Computed values

At the transition-state theory on r²SCAN+rVV10 level, the reaction O-H* + AlBr3 → O-AlBr2* + HBr (first ligand exchange) on α-cristobalite SiO$_{2}$(101) with a single-silanol surface concentration of 4.9 × 10¹⁴ cm⁻² (in-plane supercell area of 1.63 nm²) (remark: this method missed its lab check on barriers; a lower path may exist) shows a log10 of the rate constant of crossing the barrier in s⁻¹ (from the adsorbed state, 100 °C) of 3.6, a log10 of the rate constant of crossing the barrier in s⁻¹ (from the adsorbed state, 200 °C) of 5.4, a log10 of the rate constant of crossing the barrier in s⁻¹ (from the adsorbed state, 300 °C) of 6.5 and a log10 of the rate constant of crossing the barrier in s⁻¹ (from the adsorbed state, 400 °C) of 7.3.